DFT-r2SCAN gives TmBi2O4Br [#123] a formation energy of -2.13 eV per atom.

DFT-HSE06 predicts that Ca2AuPd [P4/mmm] has a density of states within about 0.2 eV of the Fermi level of 0.316 states/eV per atom, a mean Fermi velocity of 8.608 10⁵ m/s, a shear modulus (Hill average) of 24.92 GPa, a Young's modulus (Hill average) of 64.46 GPa, an elastic constant C11 of 84.86 GPa and an elastic constant C12 of 33.37 GPa.